Simulation summary

Nb3Pd [Cmmm], (010) surface, 8.7 Å film by DFT-HSE06 => DOS within ~0.2 eV of E$_{F}$ 0.823 states/eV per atom
Hf$_{6}$GaP$_{2}$ [No. 189] by DFT-HSE06 => DOS within ~0.2 eV of E$_{F}$ 0.202 states/eV per atom